Calculated properties

In3NAs2 (P3m1, No. 156) (+1.5% uniaxial strain along [0001]) was studied in hybrid DFT (HSE06), where its theoretical band gap equals 0.00 eV. Zr5Cr (Cmmm, No. 65) was studied in hybrid DFT (HSE06), where its energy of formation equals 0.12 eV/atom. Within DD-RSH-CAM+SOC, K2ScInO4 (P2/m, No. 10) (on the lattice of K2TlInO4) is found to have a theoretical band gap of 5.45 eV. alpha-quartz SiO2 (+1% biaxial strain in the (0001) plane) was studied in DFT (r2SCAN), where its strain normal to the (0001) plane equals -0.211 %. TaAsO5 (P4/nmm, No. 129) (-2.4% uniaxial strain along [110]) was studied in PET-OMAD-S (machine-learned potential), where its energy relative to the unstrained cell equals 3.410 meV/atom and its uniaxial stress, positive in tension equals -3.431 GPa. RbIrSe2 (R3m) was studied in DFT (r2SCAN), where its mean electron mass equals 0.36 m_e. Within PET-OMAD-S (machine-learned potential), B2 PdCu (Pm-3m) (-1% biaxial strain in the (111) plane) (remark: without LO-TO splitting) is found to have a top optical phonon of 233 cm-1. Within DFT (PBEsol), La2Pt2Mg (C2/m) is found to have a volume of 23.1 Å³/atom. Within r2SCAN+D3(BJ), Nb3VS10 (Pm, No. 6) is found to have a volume of 22.4 Å³/atom. GeTe2 (P4_2/mnm, No. 136) was studied in DFT (r2SCAN), where its volume equals 30.7 Å³/atom. Ca2Pd3Al (R-3m) was studied in hybrid DFT (HSE06), where its density of states within about 0.2 eV of the Fermi level equals 0.349 states/eV per atom, its shear modulus (Hill average) equals 33.91 GPa, its Young's modulus (Hill average) equals 89.93 GPa, its elastic constant C11 equals 146.3 GPa, its elastic constant C12 equals 47.81 GPa and its elastic constant C13 equals 56.32 GPa. Within DFT-LDA, Ga2Al2P3Sb (C2, No. 5) (at 6 GPa) is found to have a theoretical band gap of 0.89 eV.